compound  case  functional  remark  result
a-In-Ga-Zn-O (In:Ga:Zn = 2:3:1) containing an O_i defect  Fermi level at the CBM, chemical potential set by ½O$_2$, site forming a peroxide-type O–O dimer in the 0 charge state, one atom with bond lengths of 1.97 Å to Ga and 2.33 and 2.58 Å to In, the other 2.29 and 2.43 Å to In  HSE06 (relaxed in HSE06)  a learned potential made the glass; not checked against measurements, and a related check on crystals missed; one site in one model  defect formation energy E^f[X^q] for q = 0 0.99 eV; defect formation energy E^f[X^q] for q = -1 0.02 eV; defect formation energy E^f[X^q] for q = -2 -1.55 eV
H interstitial near the interfaces of a HfO$_2$/SiO$_2$/Si(001) gate stack  1.0 Å into the Si from interface 1, the upper (001) face of Si against SiO2, bonded to 2 Si at charge +1, bonded to 1 Si at charge -1, Fermi level at the VBM of Si, against H2 molecules  hybrid DFT (HSE06)  one site in one model; probably a metastable form; its depth differs with its charge; not checked against measurements  E^f (q = -1) 1.95 eV
Mo(cyclo[C(CHCH3)CHCHCHCH])(EtCp) adsorbed on Mo(110)  -  optB88-vdW//rev-vdW-DF2  the same calculation in rev-vdW-DF2 missed its lab check  reaction energy of formation from solid molybdenum, gaseous CH$_4$ and gaseous H$_2$ 10.42 eV
Ni(cyclo[C(CHCH3)CHCHCHCH]) adsorbed on Ni(111)  -  optB88-vdW//rev-vdW-DF2  the same calculation in rev-vdW-DF2 missed its lab check  reaction energy of formation from solid nickel, gaseous CH$_4$ and gaseous H$_2$ 6.63 eV
a-In-Ga-Zn-O (In:Ga:Zn = 3:2:1) containing an O_i defect  site where it relaxes to a peroxide ion in the 0 charge state, one O coordinated to In at 2.10 and 2.12 Å, the other to Zn at 2.18 Å and In at 2.21 Å, Fermi level at the CBM, relative to ½O$_2$  hybrid DFT (HSE06)  a learned potential made the glass; not checked against measurements, and a related check on crystals missed; a single hole may be bound too weakly; one site in one model; a lower form of another sort isn't counted  defect formation energy E^f[X^q] for q = -1 0.44 eV
amorphous InGaZnO$_4$ containing an F_i defect  at a site where it rests at charge -1 as a fluoride ion, with F bonded to Zn at 2.08 Å, In at 2.20 Å, Zn at 2.39 Å, Zn at 2.50 Å, Fermi level at the conduction band minimum, against ½F2  DD-PBE0  a learned potential made the glass; not checked against measurements; one site in one model  defect formation energy E^f[X^q] for q = -1 -3.58 eV
oxygen interstitial near the heterointerface of an amorphous HfO$_2$ film on amorphous InGaZn$_4$O$_7$  2.8 Å into the amorphous InGaZn4O7 from interface 1, bonded to 1 In + 1 O + 1 Zn at charge +1, bonded to 1 Ga + 3 Zn at charge -2, Fermi level at the VBM of amorphous InGaZn4O7, against O2 molecules  hybrid DFT (HSE06)  one site in one model; not checked against measurements  E^f (q = +1) 0.10 eV; E^f (q = 0) 0.92 eV
N on O's site in amorphous In-Zn oxide (In:Zn = 1:2)  at an O site originally bonded to In at 2.11 Å, In at 2.13 Å, In at 2.26 Å, In at 2.32 Å, Fermi level at the conduction band minimum, against ½N2 and ½O2  HSE06 (relaxed in HSE06)  a learned potential made the glass; not checked against measurements, and a related check on crystals missed; one site in one model  defect formation energy E^f[X^q] for q = 0 4.95 eV; defect formation energy E^f[X^q] for q = -1 3.73 eV
atomic Si adsorbed on Si-terminated MnP-type RhSi(011) (axes b < a < c)  -  rev-vdW-DF2  this method missed its lab check  formation energy with SiH$_4$(g) and H$_2$(g) as reference states -0.57 eV
Ti(HBr)NBr$_2$ on N/Ti-terminated TiN(100)  -  rev-vdW-DF2  this method missed its lab check; a bond is so stretched that an adsorbate may be little more than its pieces; some starts fell apart, so it may be short-lived  formation energy referenced to solid Ti and gas-phase HBr, NH$_3$ and H$_2$ -5.18 eV
Ru(10$\bar{1}$1) slab with adsorbed cyclo[C(C(C)(CH$_2$))CHCHC(CO)CHCH]  -  RPBE//rev-vdW-DF2  the same calculation in rev-vdW-DF2 missed its lab check  formation energy relative to CH$_4$(g), H$_2$O(g) and H$_2$(g) 12.11 eV
CCCCC on Al/Rh-terminated RhAl(110)  -  RPBE//rev-vdW-DF2  the same calculation in rev-vdW-DF2 missed its lab check  formation energy with CH$_4$(g) and H$_2$(g) as reference states 11.28 eV
chlorine incorporated in place of oxygen in an amorphous In-Ga-O network (In-to-Ga ratio of 3 to 1)  O site originally coordinated by two Ga (1.84, 1.88 Å) and one In (2.18 Å), Fermi level at the CBM, referenced to ½Cl$_2$ and ½O$_2$  DD-PBE0  a learned potential made the glass; not checked against measurements; one site in one model  defect formation energy E^f[X^q] for q = +1 2.57 eV
an O vacancy near the interface of amorphous SiO2 on amorphous InGaZnO4 (model 2)  1.3 Å into the amorphous InGaZnO4 from interface 2, at a site bonded to 2 In + 1 Zn, Fermi level at the VBM of amorphous InGaZnO4, against O2 molecules  hybrid DFT (HSE06)  one site in one model; a lower structure may be missing; not checked against measurements  E^f (q = +2) -2.24 eV
AlHCl adsorbed on Co(0001)  -  rev-vdW-DF2  this method missed its lab check  energy of formation from Al(s) and HCl(g) -2.00 eV
N adatom on Al/Ir-terminated IrAl(110)  -  optB88-vdW//rev-vdW-DF2  the same calculation in rev-vdW-DF2 missed its lab check  formation energy with NH$_3$(g) and H$_2$(g) as reference states 0.79 eV
adsorbed CNH$_2$ on the Si-terminated (011) facet of PtSi (axes chosen so that b < a < c)  -  r2SCAN+rVV10//rev-vdW-DF2  the same calculation in rev-vdW-DF2 missed its lab check; the surface itself rearranges  formation energy relative to CH$_4$(g), NH$_3$(g) and H$_2$(g) 2.11 eV
interstitial O$_2$ molecule in a-InGaZnO of composition In:Ga:Zn = 4:2:3  at a site beside a void where it rests at charge -1 as a superoxide ion, with O bonded to Zn at 2.10 Å, Zn at 2.17 Å, and O bonded to Zn at 2.05 Å, Zn at 2.48 Å, Fermi level at the conduction band minimum, against O2 gas  DD-PBE0  a learned potential made the glass; not checked against measurements, and a related check on crystals missed; without dispersion; one site in one model  defect formation energy E^f[X^q] for q = -2 -0.27 eV
RhO(cod) adsorbed on Rh(211)  cod: 1,5-cyclooctadiene  r2SCAN+rVV10//rev-vdW-DF2  the same calculation in rev-vdW-DF2 missed its lab check; the slab's lower magnetic state isn't used  formation energy referenced to solid Rh and gas-phase CH$_4$, H$_2$O and H$_2$ 6.78 eV
a-In-Zn-O (In:Zn = 1:1) containing an O_i defect  where the defect of charge 0 is a peroxide species, first O coordinated to Zn at 1.96 Å and In at 2.13 Å, second to Zn at 1.92 Å and In at 2.35 Å, E$_F$ at the bottom of the conduction band, with respect to 1/2 O$_2$  DFT (r2SCAN)  a learned potential made the glass; not checked against measurements, and a related check on crystals missed; one site in one model  defect formation energy E^f[X^q] for q = 0 0.70 eV; defect formation energy E^f[X^q] for q = -2 -0.53 eV
a-In-Ga-Zn-O (In:Ga:Zn = 2:1:2) containing an O_i defect  site forming a peroxide in charge state 0, one O bonded to Zn (1.95 Å) and In (2.14 Å), the other to two In (2.17 and 2.34 Å), Fermi level at the CBM, relative to ½O$_2$  DD-PBE0  a learned potential made the glass; not checked against measurements, and a related check on crystals missed; one site in one model  defect formation energy E^f[X^q] for q = 0 0.89 eV; defect formation energy E^f[X^q] for q = -2 -0.96 eV
interstitial hydrogen near the SiO$_2$-on-Si$_{0.75}$Ge$_{0.25}$(001) interface, Si$_{0.75}$Ge$_{0.25}$ strained to Si  1.9 Å into the amorphous SiO2 from interface 2, bonded to 1 O at charge +1, bonded to 1 Si at charge -1, Fermi level at the VBM of Si0.75Ge0.25, against H2 molecules  DFT (r2SCAN)  one site in one model; a lower state of another sort isn't counted; its depth differs with its charge; not checked against measurements  E^f (q = -1) 1.65 eV
molecule of O$_2$ occupying an interstice in an amorphous oxide of Ga and Zn in the atomic ratio 1:5  site adjoining a void, optimized at q = 0 to O$_2$ of spin multiplicity 3, one O with no M–O bond, the other with a 2.46 Å bond to Zn, ε$_F$ at the CBM, chemical potential set by O$_2$ gas  hybrid DFT (HSE06)  a learned potential made the glass; not checked against measurements, and a related check on crystals missed; without dispersion; one site in one model  defect formation energy E^f[X^q] for q = 0 0.74 eV
OH adsorbate on a tetragonal MoSi$_2$(112) slab with Si termination and a pre-existing O adlayer of 14.5 atoms nm⁻²  cell cross-section 1.24 nm^2  rev-vdW-DF2  this method missed its lab check on clean surfaces; the surface itself rearranges; the layer rearranges into a lower form than its reference; the layer has a lower arrangement that the search missed; may include a further rebuilding of the surface  formation energy with H$_2$O(g) and H$_2$(g) as reference states -1.02 eV; adsorption energy penalty vs. the clean surface (positive = weaker binding) 0.32 eV
substitutional Cl at the O site in a-InGaZnO with In:Ga:Zn = 1:1:2  O site, originally CN = 4 with r(O–Zn) = 1.97, 2.07 Å and r(O–In) = 2.13, 2.29 Å, E$_C$ − E$_F$ = 0, w.r.t. ½Cl$_2$ and ½O$_2$  hybrid DFT (HSE06)  a learned potential made the glass; not checked against measurements; one site in one model  defect formation energy E^f[X^q] for q = +1 1.71 eV
interstitial O$_2$ molecule in a-InGaZnO of composition In:Ga:Zn = 4:1:1  adjacent to a void, where the 0 charge state is a spin-triplet O$_2$ molecule with one O coordinated to In at 2.49 Å and the other to no cation, E$_F$ at the conduction band edge, with respect to gaseous O$_2$  DFT (r2SCAN)  a learned potential made the glass; not checked against measurements, and a related check on crystals missed; without dispersion; one site in one model; includes a lasting rearrangement of the glass  defect formation energy E^f[X^q] for q = -1 0.57 eV
RuF adsorbed on Ru/Si-terminated CsCl-type RuSi(110)  -  r2SCAN+rVV10//rev-vdW-DF2  the same calculation in rev-vdW-DF2 missed its lab check  reaction energy of formation from solid ruthenium, gaseous HF and gaseous H$_2$ 0.77 eV
Mo(HF)NF$_3$/β-Mo$_2$N(001) (mixed Mo/N termination)  -  r2SCAN+rVV10//rev-vdW-DF2  the same calculation in rev-vdW-DF2 missed its lab check; some starts fell apart, so it may be short-lived  formation energy referenced to solid Mo and gas-phase HF, NH$_3$ and H$_2$ -5.27 eV
adsorbed CH$_3$N on Si-terminated tetragonal WSi$_2$(112)  -  rev-vdW-DF2  this method missed its lab check  formation energy relative to CH$_4$(g), NH$_3$(g) and H$_2$(g) 0.22 eV
H_i near the o-Hf$_{0.5}$Zr$_{0.5}$O$_2$(100)/a-SiO$_2$ interface  4.1 Å into the orthorhombic Hf0.5Zr0.5O2 from interface 2, bonded to 1 O at charge +1, bonded to 1 Hf + 2 Zr at charge -1, Fermi level at the VBM of orthorhombic Hf0.5Zr0.5O2, against H2 molecules  hybrid DFT (HSE06)  one site in one model; its depth differs with its charge; not checked against measurements  E^f (q = +1) -3.27 eV
oxygen vacancy in amorphous In–Ga–O (In:Ga = 1:2)  averaged across sites, E$_F$ at the CBM, relative to half the O$_2$ energy  HISS  a learned potential made the glass; not checked against measurements  defect formation energy E^f[X^q] for q = +2 4.87 eV
atomic B adsorbed on Si-terminated CoSi2(111)  -  r2SCAN+rVV10//rev-vdW-DF2  the same calculation in rev-vdW-DF2 missed its lab check  formation energy with BH$_3$(g) and H$_2$(g) as reference states -0.26 eV